DFT results

Crystal; Symmetry; Case; Theory; Density of states N(E) averaged over approximately EF ± 0.4 eV [states/eV per atom]; Spin polarization near EF [%]; Total spin magnetic moment of the cell [μ_B]; Maximum spin magnetic moment on a single atom [μ_B]
CaCoNiGe2; I-4m2; Ir substituting for Co, 1 in 5; HSE06; 0.294; 14.81; 7.949; 1.794